DFT results

| formula | case | theory | remark | result |
|---|---|---|---|---|
| Cl-terminated Si(001)-(2×1) | reaction GeH4(g) + Cl* → H* + GeH3Cl(g) (exchange with a surface group; the two bonds swap partners) at a surface Ge atom next to Si, periodic surface cell, 2.36 nm² | rev-vdW-DF2//r2SCAN+rVV10 | not checked against measurements | reactant adsorption energy (negative if bound) -0.13 eV; reaction energy after desorption of the gaseous product, relative to the separated reactants 0.04 eV; energy of the adsorbed products relative to the separated reactants, before desorption 0.10 eV; E_des (product) -0.06 eV |
| F-terminated α-quartz SiO₂(0001) (9.7 F/nm²) | etch step (*O)2SiF2 + CHF3(g) → (*O)SiF3 + *OCHF2 (CHF3 breaking the Si-O back bond), supercell cross-section 1.44 nm² | HSE06-D3(BJ)//r2SCAN+rVV10 with a ωB97M-V cluster correction | not checked against measurements | E_ads of the reactant (negative if bound) -0.16 eV; energy change on forming the product from the separated reactants 1.31 eV |
| Si(100)-2×1 with both atoms of every dimer capped by a single H | reaction Si-H* + InMe3 → Si-InMe2* + CH4 (ligand exchange on a hydrogen-ended surface), periodic surface cell, 1.18 nm² | RPBE//r2SCAN+rVV10 | not checked against measurements | reactant adsorption energy (negative if bound) 0.27 eV; reaction energy after desorption of the gaseous product, relative to the separated reactants -0.88 eV; energy of the adsorbed products relative to the separated reactants, before desorption -0.66 eV; E_des (product) -0.21 eV |
| Cl-terminated Ge(111) (one Cl per surface Ge atom) | etch step (*Ge)3GeCl + H2O(g) → (*Ge)2GeCl(OH) + *GeH (H2O breaking the Ge-Ge back bond), supercell cross-section 1.25 nm² | r2SCAN+rVV10 | not checked against measurements | E_ads of the reactant (negative if bound) -0.15 eV; energy change on forming the product from the separated reactants 1.03 eV |
| Ga-adatom-stabilized clean GaN(0001)-(2×2) surface | reaction PH3(g) → PH2* + H* (dissociative adsorption; PH2 goes to the Ga rest atom and H to the Ga adatom) at an adatom and the nearest rest atom (bare Ga and bare Ga), periodic surface cell, 1.05 nm² | RPBE//r2SCAN+rVV10 | not checked against measurements | reactant adsorption energy (negative if bound) -0.45 eV; E(product) − E(separated reactants) -0.81 eV |
| unmodified (1̄11) face of monoclinic-phase HfO₂ | ligand transfer O* + Hhfac → O-H* + hfac*, which hands hfac to a top Hf atom (originally bonded to 6 O), 1.31 nm^2 surface supercell | r2SCAN+rVV10 | not checked against measurements | reactant adsorption energy before reaction (negative means binding) -1.38 eV; energy of the product relative to the separated reactants -2.60 eV; reaction energy (from the separated reactants to the product, in the surface's lowest form found) -3.23 eV |
| otherwise H-covered 4H-SiC(112̄0) | reaction SiCl4(g) → SiCl3* + Cl* (dissociative adsorption; SiCl3 goes to the C atom and Cl to the Si atom) at two bonded surface atoms (bare Si and bare C), periodic surface cell, 1.07 nm² | ωB97M-V//r2SCAN+rVV10 | not checked against measurements | reactant adsorption energy (negative if bound) -0.59 eV; E(product) − E(separated reactants) -1.77 eV |
| F-terminated wurtzite ZnO(101̄0) with 11.9 F/nm² | ligand transfer F* + AlCl3 → Cl* + AlFCl2, which hands Cl to a top Zn atom (originally bonded to 4 F and 1 O), 1.34 nm^2 surface supercell | RPBE//r2SCAN+rVV10 | not checked against measurements; a ligand has nearly transferred in the adsorbed state; the surface is metastable, as it has a lower form | reactant adsorption energy before reaction (negative means binding) -0.04 eV |
| clean W(110) | etch step O2(g) → 2 O (each on 3 W) (O2 breaking its O-O bond), 1.13 nm^2 surface supercell | rev-vdW-DF2//r2SCAN+rVV10 | not checked against measurements | reactant adsorption energy before reaction (negative means binding) -1.60 eV; energy of the product relative to the separated reactants -8.55 eV |
| TiN(111), with a full layer of NH in the places of the next N | etch step *NH + HBr(g) → Br (held as an anion, near the surface but with no covalent bond to it) + *NH-H (HBr splitting its H-Br bond), 0.93 nm^2 surface supercell | RPBE//r2SCAN+rVV10 | not checked against measurements | reactant adsorption energy before reaction (negative means binding) 0.05 eV; energy of the product relative to the separated reactants -0.49 eV |
| clean MgO(100) | etch step *Mg + *OH + HCl(g) → *Mg-Cl + H2O(g) (HCl turning OH into H2O; once the site has reacted with 1 HCl), supercell cross-section 1.41 nm² | r2SCAN+rVV10 | not checked against measurements | E_ads of the reactant (negative if bound) -0.77 eV; relative energy of the separated products (separated reactants = 0) 0.58 eV |
| hydroxylated (0001) surface of α-Al₂O₃ with a bridging OH density of 15.3 nm⁻² | etch step *Al + *OH + HCl(g) → *Al-Cl + H2O(g) (HCl turning OH into H2O), 1.37 nm^2 surface supercell | RPBE//r2SCAN+rVV10 | not checked against measurements | reactant adsorption energy before reaction (negative means binding) -0.06 eV; ΔEr from isolated reactants to desorbed products 0.34 eV |
| clean GaAs(001)-β2(2×4) | reaction CBr4(g) → CBr3* + Br* (dissociative adsorption; CBr3 goes to the As atom and Br to the Ga atom) at a threefold atom at the trench's edge and the dimer atom that it bears (bare Ga and bare As), 2.55 nm² cell | RPBE//r2SCAN+rVV10 | not checked against measurements | reactant adsorption energy (negative if bound) 0.07 eV; E(product) − E(separated reactants) -1.19 eV |
| bare tetragonal SrTiO3(001), SrO-ended | etch step CF4(g) → CF3 (on 1 O and 1 Sr) + F (on 4 Sr and 1 Ti) (CF4 breaking its C-F bond), 1.21 nm² cell | rev-vdW-DF2//r2SCAN+rVV10 | not checked against measurements | reactant adsorption energy before reaction (negative means binding) -0.21 eV; energy of the product relative to the separated reactants -3.17 eV |
| H/Si(001)-(2×1), H-covered everywhere but the reaction site | reaction Ge2H6(g) → GeH3* + GeH3* (dissociative adsorption; GeH3 goes to the Si atom and GeH3 to the P atom) at the two atoms of one dimer (bare Si and bare P), periodic surface cell, 2.36 nm² | RPBE//r2SCAN+rVV10 | not checked against measurements | reactant adsorption energy (negative if bound) 0.37 eV; E(product) − E(separated reactants) 0.04 eV |
| pristine AlN(101̄0) surface | reaction SiMe3(NMe2) → SiMe3* + NMe2* (dissociative adsorption), periodic surface cell, 0.93 nm² | RPBE//r2SCAN+rVV10 | not checked against measurements | reactant adsorption energy (negative if bound) -0.33 eV; E(product) − E(separated reactants) -0.66 eV |
| a-InGaZnO₄ with 6.9 OH/nm² | reaction O-ZrCl3* + H2O → O-ZrCl2(OH)* + HCl (co-reactant's ligand exchange; following O-H* + ZrCl4 → O-ZrCl3* + HCl; the grafted Zr is bonded to one O and one OH of the surface), periodic surface cell, 1.16 nm² | ωB97M-V//r2SCAN+rVV10 | not checked against measurements; one patch of a glass that a learned potential made; the reference surface relaxed to a lower form | reactant adsorption energy (negative if bound) -0.84 eV; reaction energy for the lowest-energy site found, between separated reactants and separated products 0.36 eV |
| (100) HfF₄ | ligand transfer F* + BCl3 → Cl* + BFCl2, which hands Cl to a top Hf atom (originally bonded to 6 F), 1.52 nm^2 surface supercell | HSE06-D3(BJ)//r2SCAN+rVV10 | not checked against measurements | reactant adsorption energy before reaction (negative means binding) -0.50 eV; ΔEr from isolated reactants to desorbed products -0.39 eV; ΔE from separated reactants to adsorbed products, prior to desorption -0.55 eV; reaction energy of the product desorption step 0.16 eV |
| (0001)-oriented beta-Si₃N₄ with surface concentrations of 6.0 NH₂/nm2 and 6.0 NH/nm2 | reaction N-H* + SiMe3(NHSiMe3) → N-SiMe2(NHSiMe3)* + CH4 (first ligand exchange), slab area 1.50 nm² per cell | HSE06-D3(BJ)//r2SCAN+rVV10 with a ωB97M-V cluster correction | not checked against measurements | E_ads before reaction (negative = bound) -0.68 eV; ΔE from infinitely separated reactants to infinitely separated products -1.43 eV; reaction energy ΔEr before product desorption, referenced to the separated reactants -1.62 eV; energy cost of releasing the product molecule from the surface into the gas phase 0.19 eV |
| Si₀.₇₅Ge₀.₂₅(001)-(2×1) with H background coverage around the reaction site, fully strained to Si (−1.0%) | reaction SiHCl3(g) → SiHCl2* + Cl* (dissociative adsorption; SiHCl2 goes to the Ge atom and Cl to the Si atom) at the two atoms of one dimer (bare Si and bare Ge), periodic surface cell, 2.36 nm² | rev-vdW-DF2//r2SCAN+rVV10 | not checked against measurements; one random arrangement of the alloy | reactant adsorption energy (negative if bound) -0.38 eV; E(product) − E(separated reactants) -1.93 eV |